Calculated properties

We ran r2SCAN on NbV2Fe3 (P4/mmm) and found that its Curie temperature is 1200 K, its magnetic transition temperature from mean-field theory (MFT) is 1650 K, its Weiss constant θ is -2510 K and its magnon energy bandwidth is 738 meV.
We ran r2SCAN on tetragonal LaNiRhSi₂ (lanthanum nickel rhodium silicide) (I4̄m2, tetragonal) and found that its Curie temperature is 176 K, its magnetic transition temperature from mean-field theory (MFT) is 252 K, its Weiss constant θ is 237 K and its magnon energy bandwidth is 491 meV.